(0001) beta-Si3N4 surface (P6_3/m), 7.3 Å film
functional: DFT-LDA
ionisation energy: 6.05 eV

TeI, Cl atom occupying an I lattice site (Cl_I) (2-fold site) in a sheet, 1 in 16
functional: HSE03
ionisation energy: 5.89 eV

Sn2Pt2Se3S5, 2D form
functional: revPBE
remark: doubtful
ionisation energy: 5.50 eV

(110) GaSb surface, 8.6 Å film
functional: HSE06@PBE
ionisation energy: 4.77 eV
expt.: ionisation energy 4.76 eV (single crystal, (110) face, photoelectric threshold)

SiC (P63/mmc), (10-10) surface, 4.9 Å film
functional: DFT (PBE)
ionisation energy: 5.79 eV
expt.: SiC (phase not stated): ionisation energy 6.46 eV (p-type; sum of electron affinity and band gap)

(11-20) ordered ZnS0.5Se0.5 surface (R3m), 7.9 Å film
functional: DFT (PBE)
ionisation energy: 5.90 eV

(111) cubic Mg2Sn surface, 11.8 Å film
functional: DFT-LDA
ionisation energy: 3.64 eV

Hf2ZrS6, neutral vacant Zr site (Va_Zr) in a sheet, 36-atom cell
functional: DFT (PBEsol)
ionisation energy: 6.38 eV